Simulation summary

C in Fd-3m, interstitial Pd, with the pure elements as reservoirs by r2SCAN with HSE06 band edges (remark: a lower state may be missing; not converged with the cell's size; not checked against measurements) => defect formation energy E^f for a mid-gap Fermi level 21.85 eV, defect charge state q (E<sub>F</sub> at midgap) 0.00 e
ceria (CeO<sub>2</sub>), Ce-site Mo, each chemical potential set to the energy per atom of the pure element by hybrid DFT (HSE06) (remark: a hybrid suits this metal reservoir poorly; not checked against measurements) => defect formation energy E^f for a mid-gap Fermi level 4.31 eV, defect charge state q (E<sub>F</sub> at midgap) 2 e, formation energy (charge +2, Fermi level at VBM) 0.68 eV, formation energy (charge +1, Fermi level at VBM) 3.73 eV, formation energy (charge 0, Fermi level at VBM) 7.15 eV
hexagonal BN, B-site Zr, each chemical potential set to the energy per atom of the pure element by r2SCAN+rVV10 with HSE06 band edges (remark: not converged with the cell's size; not checked against measurements) => defect formation energy E^f for a mid-gap Fermi level 3.51 eV, defect charge state q (E<sub>F</sub> at midgap) 1 e
zinc blende InSb in F-43m, In-site Co, each chemical potential set to the energy per atom of the pure element by rev-vdW-DF2 with HSE06 band edges (remark: an unsure finite-size correction; not checked against measurements) => defect formation energy E^f for a mid-gap Fermi level 1.60 eV, defect charge state q (E<sub>F</sub> at midgap) -1 e
w-AlN, Al-site Zr, each chemical potential set to the energy per atom of the pure element by r2SCAN with HSE06 band edges (remark: not checked against measurements) => defect formation energy E^f for a mid-gap Fermi level 0.91 eV, defect charge state q (E<sub>F</sub> at midgap) 1 e
monoclinic Ga<sub>2</sub>O<sub>3</sub>, Ga-site Ta, Wyckoff letter i, multiplicity 4, first shell of 6 O, mean neighbour distance 2.00 Å, atoms exchanged with the pure elements by r2SCAN with HSE06 band edges (remark: a lower state may be missing; not checked against measurements) => defect formation energy E^f for a mid-gap Fermi level -3.75 eV, defect charge state q (E<sub>F</sub> at midgap) 2 e
ordered Sc<sub>0.125</sub>Al<sub>0.875</sub>N in Cm, H interstitial, chemically ordered alloy, elemental reservoirs (Δμ<sub>i</sub> = 0 for all species) by hybrid DFT (HSE06) (remark: a lower state may be missing; not checked against measurements) => defect formation energy E^f for a mid-gap Fermi level 0.83 eV, defect charge state q (E<sub>F</sub> at midgap) 1 e, formation energy (charge +1, Fermi level at VBM) -1.86 eV, formation energy (charge -1, Fermi level at VBM) 4.79 eV
FeSi-type RuSi in P2<sub>1</sub>3, Si-site As, each chemical potential set to the energy per atom of the pure element by rev-vdW-DF2 with HSE06 band edges (remark: an unsure finite-size correction; not checked against measurements) => defect formation energy E^f for a mid-gap Fermi level 1.25 eV, defect charge state q (E<sub>F</sub> at midgap) 1 e
Mg3CdTe4 in P-43m, Mn on Cd's site, an ordered alloy, with the pure elements as reservoirs by hybrid DFT (HSE06) (remark: a hybrid suits this metal reservoir poorly; not checked against measurements) => defect formation energy E^f for a mid-gap Fermi level -0.82 eV, defect charge state q (E<sub>F</sub> at midgap) 0.00 e, formation energy (charge 0, Fermi level at VBM) -0.82 eV
wurtzite BeO in P63mc, N on O's site, with the pure elements as reservoirs by hybrid DFT (HSE06) (remark: not checked against measurements) => defect formation energy E^f for a mid-gap Fermi level 4.27 eV, defect charge state q (E<sub>F</sub> at midgap) -1 e, formation energy (charge +4, Fermi level at VBM) 3.38 eV, formation energy (charge +3, Fermi level at VBM) 3.59 eV, formation energy (charge +2, Fermi level at VBM) 4.05 eV, formation energy (charge +1, Fermi level at VBM) 5.10 eV
4H-SiC in P6<sub>3</sub>mc, Si-site Ba, substitutional 2a site bonded to 4 C, mean bond length at the site 1.88 Å, atoms exchanged with the pure elemental phases by hybrid DFT (HSE06) (remark: not checked against measurements) => defect formation energy E^f for a mid-gap Fermi level 9.27 eV, defect charge state q (E<sub>F</sub> at midgap) -1 e, formation energy (charge +2, Fermi level at VBM) 7.79 eV, formation energy (charge +1, Fermi level at VBM) 8.32 eV, formation energy (charge 0, Fermi level at VBM) 9.40 eV, formation energy (charge -1, Fermi level at VBM) 10.84 eV
zinc blende Ge<sub>0.5</sub>Si<sub>0.5</sub>, Ge-site Ca, each chemical potential set to the energy per atom of the pure element by r2SCAN with HSE06 band edges (remark: not converged with the cell's size; not checked against measurements) => defect formation energy E^f for a mid-gap Fermi level 2.84 eV, defect charge state q (E<sub>F</sub> at midgap) -1 e
2H-MoSe2 in P63/mmc, N on Se's site, with the pure elements as reservoirs by hybrid DFT (HSE06) (remark: not checked against measurements) => defect formation energy E^f for a mid-gap Fermi level 1.61 eV, defect charge state q (E<sub>F</sub> at midgap) -1 e, formation energy (charge 0, Fermi level at VBM) 1.85 eV, formation energy (charge -1, Fermi level at VBM) 2.32 eV
Si-I, S at a substitutional site, each chemical potential set to the energy per atom of the pure element by r2SCAN with HSE06 band edges (remark: not checked against measurements) => defect formation energy E^f for a mid-gap Fermi level 1.21 eV, defect charge state q (E<sub>F</sub> at midgap) 1 e
cuprite Cu<sub>2</sub>O, Cu-site Li, each chemical potential set to the energy per atom of the pure element by hybrid DFT (HSE06) (remark: not checked against measurements) => defect formation energy E^f for a mid-gap Fermi level -2.01 eV, defect charge state q (E<sub>F</sub> at midgap) 0.00 e, formation energy (charge 0, Fermi level at VBM) -2.01 eV
ordered Ga<sub>0.125</sub>Al<sub>0.875</sub>N in Cm, B interstitial, chemically ordered alloy, elemental reservoirs (Δμ<sub>i</sub> = 0 for all species) by hybrid DFT (HSE06) (remark: a lower state may be missing; not checked against measurements) => defect formation energy E^f for a mid-gap Fermi level 4.92 eV, defect charge state q (E<sub>F</sub> at midgap) 2 e, formation energy (charge +3, Fermi level at VBM) -2.72 eV, formation energy (charge +2, Fermi level at VBM) -0.30 eV, formation energy (charge +1, Fermi level at VBM) 2.51 eV, formation energy (charge 0, Fermi level at VBM) 6.13 eV
α-GeTe, Ru interstitial, each chemical potential set to the energy per atom of the pure element by hybrid DFT (HSE06) (remark: a lower state may be missing; a hybrid suits this metal reservoir poorly; not checked against measurements) => defect formation energy E^f for a mid-gap Fermi level 1.04 eV, defect charge state q (E<sub>F</sub> at midgap) 0.00 e, formation energy (charge +1, Fermi level at VBM) 1.03 eV, formation energy (charge 0, Fermi level at VBM) 1.04 eV, formation energy (charge -1, Fermi level at VBM) 1.48 eV, formation energy (charge -2, Fermi level at VBM) 2.03 eV
rutile SnO2 in P42/mnm, F on O's site, with the pure elements as reservoirs by rev-vdW-DF2 with HSE06 band edges (remark: not checked against measurements) => defect formation energy E^f for a mid-gap Fermi level -1.69 eV, defect charge state q (E<sub>F</sub> at midgap) 1 e
m-HfO<sub>2</sub>, Ta interstitial, each chemical potential set to the energy per atom of the pure element by hybrid DFT (HSE06) (remark: a lower state may be missing; a hybrid suits this metal reservoir poorly; not checked against measurements) => defect formation energy E^f for a mid-gap Fermi level 3.06 eV, defect charge state q (E<sub>F</sub> at midgap) 4 e, formation energy (charge +4, Fermi level at VBM) -8.31 eV, formation energy (charge +3, Fermi level at VBM) -5.26 eV, formation energy (charge +2, Fermi level at VBM) -1.91 eV, formation energy (charge +1, Fermi level at VBM) 2.20 eV
CuAu-I Ga<sub>0.5</sub>Al<sub>0.5</sub>As, Al-site Ir, chemically ordered alloy, elemental reservoirs (Δμ<sub>i</sub> = 0 for all species) by hybrid DFT (HSE06) (remark: a lower state may be missing; a hybrid suits this metal reservoir poorly; not checked against measurements) => defect formation energy E^f for a mid-gap Fermi level 2.79 eV, defect charge state q (E<sub>F</sub> at midgap) 0.00 e, formation energy (charge +1, Fermi level at VBM) 2.13 eV, formation energy (charge 0, Fermi level at VBM) 2.79 eV
zinc blende AlP, Al-site Y, each chemical potential set to the energy per atom of the pure element by r2SCAN with HSE06 band edges (remark: not checked against measurements) => defect formation energy E^f for a mid-gap Fermi level 0.05 eV, defect charge state q (E<sub>F</sub> at midgap) 0.00 e
anatase TiO<sub>2</sub> in I4<sub>1</sub>/amd, Si interstitial, each chemical potential set to the energy per atom of the pure element by r2SCAN with HSE06 band edges (remark: a lower state may be missing; not checked against measurements) => defect formation energy E^f for a mid-gap Fermi level -7.28 eV, defect charge state q (E<sub>F</sub> at midgap) 4 e
molybdenite (MoS<sub>2</sub>) in P6<sub>3</sub>/mmc, Mo-site Gd, each chemical potential set to the energy per atom of the pure element by rev-vdW-DF2 with HSE06 band edges (remark: not converged with the cell's size; the guest's 4f shell is frozen; not checked against measurements) => defect formation energy E^f for a mid-gap Fermi level 0.58 eV, defect charge state q (E<sub>F</sub> at midgap) -1 e
B4 ZnO, Zn-site Pb, each chemical potential set to the energy per atom of the pure element by r2SCAN with HSE06 band edges (remark: not checked against measurements) => defect formation energy E^f for a mid-gap Fermi level 1.82 eV, defect charge state q (E<sub>F</sub> at midgap) 1 e